Computed values

bcc Ta(100) with a tetragonal Zr3GeO8(001) overlayer by r2SCAN+rVV10 (remark: this method missed its lab check) → out-of-plane electronic dielectric constant of the film 4.56
amorphous Ga0.7La0.3O1.5/4H-SiC stack by r2SCAN with hybrid band edges (remark: a learned potential made the glass; this method failed a lab check: barrier for electrons) → conduction band offset (CBO, Ga0.7La0.3O1.5 minus 4H-SiC) -0.237 eV
rhombohedral KPrO2(10-14) with a CrB-type NiB(010) overlayer by r2SCAN+rVV10 (remark: this method failed a lab check: work of separation) → ideal work of separation 0.77 J/m²
GaSb/Al0.8125Ga0.1875Sb on GaSb(001) by HSE06+SOC → conduction band offset (Al0.8125Ga0.1875Sb relative to GaSb) 0.417 eV, valence band offset (GaSb relative to Al0.8125Ga0.1875Sb) 0.365 eV, computed Eg(GaSb) 0.589 eV, computed Eg(Al0.8125Ga0.1875Sb) 1.371 eV